DFT results

According to r²SCAN, the Sc-Mg-Mn compound Sc2MgMn [P4/mmm] has a reflectance (450 nm) of 46 %, a reflectance (550 nm) of 46 %, a reflectance (633 nm) of 53 % and a reflectance (650 nm) of 54 %.
According to r²SCAN, Ca2Zn2GeSi [P-6m2] has a reflectance (450 nm) of 48 %, a reflectance (550 nm) of 59 %, a reflectance (633 nm) of 58 % and a reflectance (650 nm) of 56 %.
According to r2SCAN+rVV10, C17H13NO [P-1] has a nearest neighbours (C–H) of 1.08 Å, a nearest neighbours (C–O) of 1.22 Å, a nearest neighbours (C–N) of 1.32 Å and a nearest neighbours (C–C) of 1.37 Å.
According to r²SCAN, the Sc-Zn-Sn compound Sc2ZnSn [P4/mmm] has a field gradient Vzz (Sc) of -1.41 ×10²¹ V/m², a field gradient's asymmetry (Sc) of 0.65, a quadrupole coupling size (Sc) of 7.52 MHz, a highest NQR line (Sc) of 1.54 MHz, a field gradient Vzz (Zn) of -5.69 ×10²¹ V/m² and a field gradient's asymmetry (Zn) of 0.00.